Simulation summary

*CH₂C(CH)N → *CHC(CH)N + *H on CoSi₂(111) (Si-terminated); RPBE//rev-vdW-DF2 (remark: not checked against measurements); reaction energy (each species adsorbed separately) 0.63 eV
electron-attachment-induced fragmentation of vapor-phase PbOF₂ into PbF₂⁻ and neutral O; B2GP-PLYP-D3(BJ)//ωB97X-D3(BJ) (remark: not checked against measurements); thermochemical threshold energy at 0 K -0.85 eV
Chevrel phase LiMo₆Se₈, relaxed using the r2SCAN functional; r2SCAN + Boltzmann transport with a constant relaxation time (remark: this method missed its lab check on Hall coefficients for a constant mean free path; the mean Hall coefficient's sign depends on the scattering that is assumed); ordinary weak-field Hall coefficient at 295 K (negative if electron-like) (field along a) -4.63 ×10⁻¹⁰ m³/C; ordinary weak-field Hall coefficient at 295 K (negative if electron-like) (field along c) -1.85 ×10⁻¹⁰ m³/C; ordinary weak-field Hall coefficient at 295 K (negative if electron-like) (averaged over directions) -3.71 ×10⁻¹⁰ m³/C
the gas-phase dissociative electron attachment e⁻ + SiCl2(NMe2)2 → SiCl2(NMe2)⁻ + NMe2; r2SCAN-D4//ωB97X-D3(BJ) (remark: not checked against measurements); thermochemical threshold energy at 0 K 1.73 eV